{"compound": "BaCu2Zn", "space_group": "#166", "method": "r²SCAN", "Re ε_r at 633 nm wavelength": -8.9, "imaginary relative permittivity (2nk) at 633 nm": 11}
{"compound": "Ba2MgAu2", "space_group": "#72", "method": "r²SCAN", "Re ε_r at 633 nm wavelength": -8.2, "imaginary relative permittivity (2nk) at 633 nm": 14}
{"compound": "MgZrAu", "space_group": "#189", "method": "r²SCAN", "Re ε_r at 633 nm wavelength": -9.0, "imaginary relative permittivity (2nk) at 633 nm": 20}
{"compound": "TlBa3I2", "space_group": "Immm", "method": "r2SCAN+rVV10", "Re ε_r at 633 nm wavelength": 1.2, "imaginary relative permittivity (2nk) at 633 nm": 7.0}
{"compound": "Nb15Rh", "space_group": "Pm-3m", "method": "r²SCAN", "Re ε_r at 633 nm wavelength": -8.3, "imaginary relative permittivity (2nk) at 633 nm": 27}
{"compound": "CaPdIn6", "space_group": "#123", "method": "r²SCAN", "Re ε_r at 633 nm wavelength": -7.9, "imaginary relative permittivity (2nk) at 633 nm": 34}
{"compound": "YScPt4Ga2", "space_group": "#187", "method": "r²SCAN", "Re ε_r at 633 nm wavelength": -1.4, "imaginary relative permittivity (2nk) at 633 nm": 14}
{"compound": "VFe5", "space_group": "#123", "method": "r²SCAN", "Re ε_r at 633 nm wavelength": -0.10, "imaginary relative permittivity (2nk) at 633 nm": 23}